PBE+U gives Sb2Ni2Ga2O9 (Pbam) a net magnetization of 0.19 μ_B/atom. bond-order (force field) predicts that Cd₃SeTe₂ (I4̄m2, #119) (-2.4% uniaxial strain along [100]) has a volume per atom of 31.4 Å³ per atom.